Computed values

Crystal & Case & Theory & Remark & Result \\
\hline
SiO2 on Si0.75Ge0.25(001) strained to Si & mean line of the regular Si atoms inside the amorphous SiO2 in a stack & r2SCAN ΔSCF on HSE06 geometries & one small model of the interface; the alloy is an ordered stand-in; the frozen core made Si's shifts 12% too large in test molecules; includes this model's interface dipole & Si 2p BE shift (reference: mean peak position inside the Si0.75Ge0.25) 4.30 eV \\
cyclo[CH(SiCl3)CHCHCHCH] adsorbed on Si-terminated TaSi2(10-12) & - & r2SCAN+rVV10//rev-vdW-DF2 & the same calculation in rev-vdW-DF2 missed its lab check & adsorption energy (negative values indicate binding) -1.48 eV; energy of formation from HCl(g), SiH4(g), CH4(g) and H2(g) 2.60 eV \\